DFT results

r2SCAN+rVV10 predicts that HfGeTe (P4/nmm) has a unscreened plasma energy of free electrons of 3.61 eV, a least unscreened plasma energy over polarisations of 1.27 eV, a lowest plasmon of 18.34 eV, a sunlight absorbed by an opaque piece of 56 %, a daylight through a 10 nm film of 39 % and a width of hyperbolic range of 0.38 eV.
r²SCAN predicts that Zr4FeCo (I422) has a net moment of 0.00 μB/atom.
r²SCAN gives Zr3WFe8 (R3m) a resistivity times mean free path along worst axis of 21.8 ×10⁻¹⁶ Ω m² and a spin polarisation of current of -39 %.
r2SCAN+rVV10 predicts that Sb$_2$OF$_8$ (C2/m) has a hole mass (along b) of 1.8 m_e and a hole mass (along a) of 4.0 m_e.
HSE predicts that KLiCeS3 (P21/m) has a calculated least direct gap of 2.38 eV and a calculated band gap with spin-orbit coupling of 2.15 eV.
r²SCAN predicts that Zn$_2$PtBaP (I4mm) has a quadrupole coupling size (Zn) of 9.35 MHz, a highest NQR line (Zn) of 2.54 MHz, a field gradient Vzz (P) of 2.65 ×10²¹ V/m² and a field gradient's asymmetry (P) of 0.00.
r²SCAN gives CaCF (C2/m) a volume of 14.5 Å³/atom.
r2SCAN+SOC gives CsTl2InF6 (R-3m) a r2SCAN gap with the coupling of 4.78 eV.